Within PBEsol on HSE06 geometries, C on N's site in beta-Si3N4 (P63/m) (charge 0, spin 1/2, on the N site with 3 Si at a mean 1.73 Å, about C3h symmetry, nucleus: Si with 4 N at 1.73 to 1.74 Å, 3.38 Å from the atom with the most spin, mean of 6 alike) is found to have a ∫(ρ↑ − ρ↓) dV over the atom's Voronoi cell of 0.001 electrons.
A Si vacancy (V_Si) in zircon-type HfSiO4 (charge +1, spin 3/2, about Cs symmetry, nucleus: Hf with 8 O at 2.11 to 2.22 Å, 4.63 Å from the atom with the most spin) was studied in PBEsol on HSE06 geometries (remark: this charge is never the stable one; a lower, rearranged state exists; the state is in doubt; the ground state is unsure), where its ∫(ρ↑ − ρ↓) dV over the atom's Voronoi cell equals -0.010 electrons.